1. BaZn6Si2 in P4/mmm, Ag_Zn center (12-fold site), 1 of 24 replaced: optPBE-vdW (remark: doubtful: it includes the strain energy of another functional's geometry) substitution energy E_sub -0.36 eV
2. SrSi2 in R-3m, Ba substituting for Sr, 1 in 8: PET-OMat-S (machine-learned potential) substitution energy E_sub 0.22 eV
3. MgIrZn2 in I4/mmm, Pt_Ir center, 1 of 9 replaced: PBEsol substitution energy E_sub -0.95 eV
4. Mg3HgZn4Te8 in P3m1, In_Zn center (site 1 of 4), 1 of 12 replaced: PBEsol (remark: doubtful) substitution energy E_sub 0.77 eV